Computed values

| Formula | Case | Theory | Remark | Maximum depth d_max of H below the topmost host atom (negative above it) [Å] | Shortest distance reached between the projectile and any hydrogen atom [Å] | Shortest distance reached between the projectile and any oxygen atom [Å] | Shortest distance reached between the projectile and any silicon atom [Å] | Maximum recoil energy Er,max of O slab atoms [eV] | Maximum recoil energy Er,max of Si slab atoms [eV] |
|---|---|---|---|---|---|---|---|---|---|
| a-SiO₂ surface at a free OH coverage of 1.4 per nm² | one impact of a neutral 25 eV H atom, incident along the normal, aimed at a point 0.1 Å from the highest Si atom, on a line that passes 1.28 Å from O at the top and 1.96 Å from H 0.1 Å above the top, slab at 0 K | r²SCAN molecular dynamics | the pseudopotentials make the closest collision's repulsion too low; one trajectory, not a mean; a learned potential made the glass | 0.28 | 1.98 | 1.31 | 0.71 | 1.07 | 2.64 |